V5B2C in I4/mcm, tetragonal
functional: DFT (PBEsol)
bulk modulus B0: 279 GPa

YNiZn3 in P21/m, monoclinic, (010) facet, 8.0 Å film
functional: vdW-DF
D(E) averaged from about 0.2 eV below to about 0.2 eV above EF: 0.574 states/eV per atom

La5Cu4Zn in P4/mmm, tetragonal, (110) facet, 7.6 Å film
functional: r²SCAN+D4
remark: doubtful: it includes the strain energy of another functional's geometry
surface energy σ: 0.97 J/m2

Ti3ZnN in P63/mmc, (10-10) surface, 9.8 Å film
functional: HSE06 hybrid DFT
remark: doubtful: it includes the strain energy of another functional's geometry
surface energy σ: 2.16 J/m2

TaO2 (tantalum dioxide) in P21/c, monoclinic, (001) facet, 10.1 Å film
functional: DFT (PBEsol)
surface energy σ: 1.03 J/m2

Gd2GeO5 in P21/c, monoclinic, Ta-for-Ge substitution (Ta_Ge), 1 in 4
functional: HSE06 hybrid DFT
calculated maximum gap around the Fermi energy: 5.208 eV
calculated HOMO-LUMO gap: 0.000 eV

La3PtSi3 in P-1, triclinic, neutral Kr interstitial (Kr_i), 28-atom cell, from the pure elements
functional: DFT (PBEsol)
formation energy E_f: 4.84 eV

Mg3AuN in Pm-3m, cubic
functional: r2SCAN meta-GGA
D(E) averaged from about 0.4 eV below to about 0.4 eV above EF: 0.297 states/eV per atom

BaZrSiO5 in C2/c, monoclinic, neutral H interstitial (H_i), 32-atom cell, from the pure elements
functional: HSE06 hybrid DFT
formation energy E_f: 2.65 eV

SrAuZn3 in I4mm, tetragonal, (100) facet, 8.5 Å film
functional: r²SCAN+SOC
surface energy σ: 0.89 J/m2

NbRh in Pmma, orthorhombic
functional: PBEsol+DMFT
largest lasting magnetic moment of any d shell in the paramagnetic regime: 0.179 μB
maximum equal-time d-shell moment: 1.743 μB
ratio of the quasiparticle effective mass to the band mass: 1.154

ordered MoS1.5Te0.5 in P2/m, monoclinic, neutral missing S atom (v_S) (site 3 of 3), 24-atom cell
functional: r²SCAN+D3(BJ)+SOC
calculated HOMO-LUMO gap: 0.000 eV

In6NP5 in P3m1, trigonal, Si-for-N substitution (Si_N), 1 in 4
functional: r²SCAN+D3(BJ)
remark: doubtful: the moment doesn't fit the electron count, so bands are partly filled on this k-mesh
net magnetic moment of the simulation cell (spin only): 1.199 μB
largest single-site spin moment (m_max): 0.286 μB

stannite Cu2ZnSiTe4, Ga-for-Cu substitution (Ga_Cu), 1 in 8
functional: GAM
remark: doubtful
substitution energy E_sub: 0.85 eV

SrAl2Te4 in I422, tetragonal, neutral missing Sr atom (v_Sr), 28-atom cell
functional: r2SCAN meta-GGA
average outward relaxation of the first-neighbor shell around the defect: -0.008 Å
largest displacement of a host atom: 0.099 Å

Sc2NO in R-3m, neutral B interstitial, 28-atom cell, from the pure elements
functional: HSE06 hybrid DFT
remark: doubtful: it includes the strain energy of another functional's geometry
formation energy E_f: 3.16 eV